Simulation summary

With r²SCAN, we obtain for Co4N (Pm-3m) (remark: doubtful: it includes the strain energy of another functional's geometry) a formation energy of 0.0 eV per atom.

With r²SCAN, we obtain for Li7VAs4 (C2/c) a formation energy of -0.8 eV per atom.

Calculations on PtGe3SSe3 (R3m, rhombohedral) with SevenNet-0 (machine-learned potential) (remark: doubtful: it relaxed to a cell whose proportions differ from the given one's by over 8%) yield a formation energy of -0.2 eV per atom.

Calculations on In2AlAs3 (P-3m1, trigonal) with PET-OMat-S (machine-learned potential) yield a formation energy of -0.1 eV per atom.

Calculations on YScAl2N4 (Pmm2, orthorhombic) with GGA-PBEsol (remark: doubtful: it includes the strain energy of another functional's geometry) yield a formation energy of -1.5 eV per atom.

With GGA-PBEsol, we obtain for ordered CdS0.5Te0.25Se0.25 (Amm2, orthorhombic) a formation energy of -0.5 eV per atom.

With GGA-PBE, we obtain for Sr2AgAuBi2 (P-6m2, hexagonal) a formation energy of -0.7 eV per atom.

Calculations on ordered Hg0.5Cd0.5Se (P3m1, trigonal) with GGA-PBEsol yield a formation energy of -0.4 eV per atom.

With r²SCAN, we obtain for Ge7C (C2/m, monoclinic) (remark: doubtful: it includes the strain energy of another functional's geometry) a formation energy of 0.3 eV per atom.

With GGA-PBE, we obtain for GeSi3C3Sn (R3m) (remark: doubtful: it includes the strain energy of another functional's geometry) a formation energy of 0.0 eV per atom.

Calculations on Al3As2Sb (P3m1, trigonal) with SevenNet-0+D3(BJ) (machine-learned potential) yield a formation energy of -0.3 eV per atom.

With GGA-PBEsol, we obtain for CuPt-ordered GaAs0.5Sb0.5 a formation energy of -0.2 eV per atom.

Calculations on SnCdSeTe (R3m, rhombohedral) with vdW-DF-cx (remark: doubtful: it includes the strain energy of another functional's geometry) yield a formation energy of -0.4 eV per atom.

With GGA-PBE, we obtain for B2 ruthenium aluminide (Pm-3m, cubic) a formation energy of -0.6 eV per atom. In experiments on it, the formation enthalpy is -120 kJ/mol.

With LAK, we obtain for NiCo2Si2 (P3m1, trigonal) (remark: doubtful: it includes the strain energy of another functional's geometry) a formation energy of 0.0 eV per atom.

With WC, we obtain for Li2SeO3 (Cc, monoclinic) (remark: doubtful: it includes the strain energy of another functional's geometry) a formation energy of -1.5 eV per atom. Measurements on Li2SeO3 (phase not stated) find a formation enthalpy of -1031.8 kJ/mol (298 K, solution calorimetry).